Calculated properties

the gas-phase dissociative electron attachment e⁻ + GaMe3(NHMe2) → GaMe2(NHMe2) + CH3⁻
functional: ωB97M-V//ωB97X-D3(BJ)
remark: not checked against measurements
thermodynamic energy threshold E_thr at 0 K: 3.33 eV

reaction RhH(OAc)₂(g) + e⁻ → RhH(OAc)⁺(g) + OAc⁻(g) + e⁻
functional: B2GP-PLYP-D3(BJ)//ωB97X-D3(BJ)
remark: not checked against measurements
thermodynamic energy threshold E_thr at 0 K: 8.81 eV

gas-phase dissociative electron attachment e⁻ + AlMe(NEt2) → Al(NEt2) + CH3⁻
functional: r2SCAN-D4//ωB97X-D3(BJ)
remark: not checked against measurements
thermodynamic energy threshold E_thr at 0 K: 1.89 eV

F atom elimination from AlFI upon gas-phase electron capture to leave the AlI⁻ anion
functional: PBE0-D3(BJ)//ωB97X-D3(BJ)
remark: not checked against measurements
thermodynamic energy threshold E_thr at 0 K: 4.08 eV

gas-phase ion-pair formation e⁻ + InMe2Br → InMe2⁺ + Br⁻ + e⁻
functional: PBE0-D3(BJ)//ωB97X-D3(BJ)
remark: not checked against measurements
thermodynamic energy threshold E_thr at 0 K: 6.33 eV

gas-phase dissociative electron attachment e⁻ + SeMe(SiH3) → Se(SiH3) + CH3⁻
functional: ωB97M-V//ωB97X-D3(BJ)
remark: not checked against measurements
thermodynamic energy threshold E_thr at 0 K: 2.56 eV

the gas-phase ion-pair formation e⁻ + GeEtCl2 → GeEtCl⁺ + Cl⁻ + e⁻
functional: B2GP-PLYP-D3(BJ)//ωB97X-D3(BJ)
remark: not checked against measurements
thermodynamic energy threshold E_thr at 0 K: 7.60 eV

Cl-atom loss on electron ionization of gaseous SbCl₃(NH₃) (products: SbCl₂(NH₃)⁺ + Cl + 2 e⁻)
functional: B2GP-PLYP-D3(BJ)//ωB97X-D3(BJ)
remark: not checked against measurements
thermodynamic energy threshold E_thr at 0 K: 9.90 eV

the gas-phase ion-pair formation e⁻ + Al(allyl) → Al⁺ + allyl⁻ + e⁻
functional: ωB97M-V//ωB97X-D3(BJ)
remark: not checked against measurements
thermodynamic energy threshold E_thr at 0 K: 7.92 eV

O atom elimination from MoOCl upon gas-phase electron capture to leave the MoCl⁻ anion
functional: ωB97M-V//ωB97X-D3(BJ)
remark: not checked against measurements; a ground state's spin is unsure
thermodynamic energy threshold E_thr at 0 K: 4.93 eV

gas-phase electron-impact dissociative ionization P(CF₃) + e⁻ → CF₃⁺ + P + 2e⁻
functional: ωB97M-V//ωB97X-D3(BJ)
remark: not checked against measurements
thermodynamic energy threshold E_thr at 0 K: 11.64 eV

the gas-phase dissociative electron attachment e⁻ + AlH(tBu) → Al(tBu) + H⁻
functional: B2GP-PLYP-D3(BJ)//ωB97X-D3(BJ)
remark: not checked against measurements
thermodynamic energy threshold E_thr at 0 K: 1.45 eV

electron-impact fragmentation of SOBr gas into the cation SBr⁺ and the atomic anion O⁻
functional: PBE0-D3(BJ)//ωB97X-D3(BJ)
remark: not checked against measurements
thermodynamic energy threshold E_thr at 0 K: 12.63 eV

the gas-phase dissociative ionization e⁻ + c-C5HF7 → C5F7⁺ (SMILES FC1=[C]C(F)(F)C(F)(F)C1(F)F) (rearranged) + H + 2 e⁻, parent molecule: 1,3,3,4,4,5,5-heptafluorocyclopentene
functional: PBE0-D3(BJ)//ωB97X-D3(BJ)
thermodynamic energy threshold E_thr at 0 K: 12.79 eV

the gas-phase dissociative ionization e⁻ + GaOI → GaI⁺ + O + 2 e⁻
functional: r2SCAN-D4//ωB97X-D3(BJ)
remark: not checked against measurements
thermodynamic energy threshold E_thr at 0 K: 12.47 eV

the gas-phase ion-pair formation e⁻ + ZnEtI → ZnEt⁺ + I⁻ + e⁻
functional: CCSD(T)//ωB97X-D3(BJ)
remark: not checked against measurements
thermodynamic energy threshold E_thr at 0 K: 7.48 eV

the gas-phase dissociative ionization e⁻ + BH2(SiMe3) → BH(SiMe3) + H⁺ + 2 e⁻
functional: r2SCAN-D4//ωB97X-D3(BJ)
remark: not checked against measurements
thermodynamic energy threshold E_thr at 0 K: 17.69 eV

gas-phase dissociative electron attachment e⁻ + AlBr3(NHMe2) → AlBr2(NHMe2)⁻ + Br
functional: r2SCAN-D4//ωB97X-D3(BJ)
remark: not checked against measurements
thermodynamic energy threshold E_thr at 0 K: 3.19 eV

gas-phase dissociative electron attachment e⁻ + MoCl(PMe3)2 → MoCl(PMe3)⁻ + PMe3
functional: B2GP-PLYP-D3(BJ)//ωB97X-D3(BJ)
remark: not checked against measurements; spin-contaminated; an electronic state is unsure
thermodynamic energy threshold E_thr at 0 K: 1.03 eV

gas-phase dissociative ionization e⁻ + HfMe(NMe2) → Hf(NMe2) + CH3⁺ + 2 e⁻
functional: r2SCAN-D4//ωB97X-D3(BJ)
remark: not checked against measurements; the spin-orbit correction may lower a closed shell slightly too much
thermodynamic energy threshold E_thr at 0 K: 13.10 eV

the gas-phase ion-pair formation e⁻ + Zn(allyl)2 → Zn(allyl)⁺ + allyl⁻ + e⁻
functional: r2SCAN-D4//ωB97X-D3(BJ)
remark: not checked against measurements
thermodynamic energy threshold E_thr at 0 K: 8.76 eV

gas-phase dissociative electron attachment e⁻ + SnH2(NCMe) → SnH2⁻ + MeCN, NCMe: acetonitrile
functional: r2SCAN-D4//ωB97X-D3(BJ)
remark: not checked against measurements
thermodynamic energy threshold E_thr at 0 K: -0.66 eV

gas-phase dissociative electron attachment e⁻ + As(OMe) → As + OCH3⁻
functional: r2SCAN-D4//ωB97X-D3(BJ)
remark: not checked against measurements
thermodynamic energy threshold E_thr at 0 K: 1.26 eV

gas-phase dissociative electron attachment e⁻ + SnHMe2 → SnHMe + CH3⁻
functional: CCSD(T)//ωB97X-D3(BJ)
remark: not checked against measurements
thermodynamic energy threshold E_thr at 0 K: 1.63 eV